Calculated properties

Q: What does DFT-HSE06 give for CdSeTe4Zn4 [R3m, rhombohedral] (-1.2% (10-10) biaxial strain) (remark: without LO-TO splitting)?
A: The highest optical phonon frequency at Γ is 224 cm⁻¹.

Task: estimate the DFT (LDA) result for Bi2BrCl2I3 [P1, triclinic] (remark: without LO-TO splitting).
Answer: highest optical phonon frequency at Γ 208 cm⁻¹

Q: What does DFT-HSE06 give for ordered chalcopyrite P2SnZn (+0.8% strain applied along the [001] axis) (remark: without LO-TO splitting)?
A: The highest optical phonon frequency at Γ is 359 cm⁻¹.

Task: estimate the DFT-r2SCAN result for MoO4Pt [I4_1md, tetragonal] (remark: without LO-TO splitting).
Answer: highest optical phonon frequency at Γ 697 cm⁻¹

Task: estimate the SevenNet-0 (machine-learned potential) result for Ag3AlSn2Sr6 [C2, monoclinic] (ε = +2% along [001], all other strain components zero) (remark: without LO-TO splitting).
Answer: highest optical phonon frequency at Γ 213 cm⁻¹

Q: What does DFT-r2SCAN give for Cd2MgSe3 [Cc, monoclinic] (remark: without LO-TO splitting)?
A: The highest optical phonon frequency at Γ is 286 cm⁻¹.

Task: estimate the PBEsol+D3 result for antiperovskite OSnSr3 [Pm-3m, cubic] (remark: without LO-TO splitting).
Answer: highest optical phonon frequency at Γ 272 cm⁻¹

Q: What does SevenNet-0 (machine-learned potential) give for CdCu2Ru2Zn3 [Fmmm, orthorhombic] (+2% biaxial strain in (001), no Poisson relaxation) (remark: without LO-TO splitting)?
A: The highest optical phonon frequency at Γ is 216 cm⁻¹.